Simulation summary

When the (02-21) facet of La2MgSiO6 [R-3, #148] is calculated with r²SCAN, the E_surf is 1.5 J m⁻². When the (01-12) facet of TiTaN3 [R3c, #161] is calculated with r²SCAN, the E_surf is 1.5 J m⁻². We ran r2SCAN+U on the (001) surface of Li3Ni2RuO6 [Fddd] and found that its E_surf is 1.4 J m⁻². We ran r²SCAN on the (11-21) facet of Cr5Te6 [P-31m, #162] and found that its E_surf is 0.4 J m⁻². We ran r²SCAN on the (110) surface of Cu3O4 [Fm-3m] and found that its E_surf is 0.5 J m⁻². When the (100) surface of Ca2B6O11 [P4bm] is calculated with r²SCAN, the E_surf is 0.7 J m⁻². When the (001) facet of Cu2FeAlTe4 [P-4m2, #115] is calculated with r²SCAN, the E_surf is 0.2 J m⁻². When the (104) facet of V3Tc3MnRu [P4mm, #99] is calculated with r2SCAN+rVV10, the E_surf is 3.2 J m⁻². We ran r²SCAN on the (0001) surface of NiIrSn [P63/mmc] (no spin) and found that its E_surf is 0.9 J m⁻². We ran r²SCAN on the (411) facet of LiCa4AuSi2 [I4/mcm, #140] and found that its E_surf is 0.7 J m⁻². We ran r²SCAN on the (001) facet of LiB3C3N2 [Pnma, #62] and found that its E_surf is 0.3 J m⁻². We ran r²SCAN on the (100) facet of BeScON [Pca2_1, #29] and found that its E_surf is 1.1 J m⁻². We ran r²SCAN on the (101) surface of K3Na2SiP3 [P21/c] and found that its E_surf is 0.3 J m⁻². When the (100) facet of Ni2Pd7Sb [P4/nmm, #129] is calculated with r²SCAN, the E_surf is 1.5 J m⁻². When the (103) facet of CaNi2Si2 [I4/mmm, #139] (spin-unpolarized) is calculated with r²SCAN, the E_surf is 1.3 J m⁻². When the (20-1) facet of SrCaCoN2 [C2/m, #12] is calculated with r²SCAN, the E_surf is 0.7 J m⁻².